First-principles data

According to LAK on r2SCAN+rVV10 geometries, 2H-phase MoTe$_2$ (P63/mmc) with 4.17% Hf-for-Mo substitution (dopant concentration 5.4×10²⁰ cm⁻³) (layered bulk, q = 0 dopants in a periodic supercell, cell fixed at the host r2SCAN+rVV10 lattice, dopant site mm2, spin-orbit coupling not included) (remark: not checked against measurements; another form is close in energy, and other methods may prefer it) has a shift on doping of the fourth-lowest level into which the valence band edge splits (minority spin) of 0.324 eV and a spectral weight of the fourth-lowest level into which the valence band edge splits (minority spin) of 37 %.